crystal, symmetry, system, functional, remark, result
Zr6NO, R-3, "neutral O vacancy, 32-atom supercell, referenced to the pure elements", PBEsol, -, defect formation enthalpy ΔHf 6.00 eV
WC-type RuB, -, "Li replacing Ru, substituted fraction x = 1/18", r2SCAN, -, electronic density of states near the Fermi level (within about 0.4 eV) 0.300 states/eV per atom
NbVO5, Pnma, "Zr replacing Nb, substituted fraction x = 1/4", HSE06, doubtful, total spin magnetic moment of the cell 1 μ_B
Sn3Se2S4, Cm, -, MACE-MPA-0+D3(BJ) (machine-learned potential), -, "Hill-averaged shear modulus GH 22.64 GPa; VRH Young's modulus 56.39 GPa; maximum zone-centre vibrational frequency of the computational cell 323.5 1/cm; E_mix (ref. SnS2 and SnSe2, both R-3m) 7.055 meV per atom; ν (Hill average) 0.245"
ScAlGe, P4/nmm, "(100) surface, 3.9 Å film", r2SCAN, -, mean nearest-neighbour (NN) spacing 2.651 Å; film thickness (nucleus to nucleus) 2.264 Å; minimum interatomic distance 2.607 Å
NbGe, P213, "(001) surface, 15.3 Å thick", LDA, -, vacuum work function 4.37 eV
ULa2O6, P-3m1, "(11-20) surface, 5.9 Å thick", MGGAC, -, ionisation energy 5.81 eV
Co2Ni2Cu3, R-3m, -, EAM (force field), -, lowest Γ-point phonon frequency excluding acoustic modes (imaginary reported as negative) 54.78 1/cm
PtNi7Ge5Si3, Pm, "Cu replacing Ni (site 2 of 7), substituted fraction x = 1/14", r2SCAN, -, electronic density of states near the Fermi level (within about 0.4 eV) 0.306 states/eV per atom
In3AlN2P2, Amm2, "neutral P vacancy, 32-atom supercell, referenced to the pure elements", r²SCAN+D3(BJ), -, defect formation enthalpy ΔHf 1.27 eV
La3Ir3Ga2, P21/m, -, PBEsol, -, electronic density of states near the Fermi level (within about 0.4 eV) 0.654 states/eV per atom
LaPdGaAl2, -, "thin (100)-oriented layer, approximately 9 Å in thickness, {100}-oriented in the parent tetragonal frame, indium in place of the outermost aluminum", PBEsol, -, vacuum work function 4.10 eV
In3TiGa5Sb9, Cc, large pair separation, PBEsol, -, E(pair) − E(isolated defects) 0.026 eV
V2CoNi2Si4, I4mm, "(100) surface, 7.5 Å thick", MACE-MPA-0 (machine-learned potential), -, surface energy σ 1.53 J/m^2
CaPd2Sn, P63/mmc, "(10-10) surface, 11.8 Å thick", r²SCAN+D3(BJ)-ATM, -, vacuum work function 3.44 eV
InSiS3, C2/m, "sheet, 2 layers", PBEsol+D3(BJ), -, ionisation energy 5.67 eV